Calculated properties

second transition state in the aqueous cleavage of the B-O bond of B(OH)2-OSi(OH)3 (a cluster model of borosilicate glass) by F⁻, 2 further explicit waters, etchant at 1 mol/L, associative path; at this point: B-O breaks by ωB97M-V/SMD//B3LYP-D4 → B-O Wiberg bond order (bond to the leaving group) 0.14, intrinsic atomic orbital charge on the central B 1.00 e, intrinsic atomic orbital charge on the leaving O -1.09 e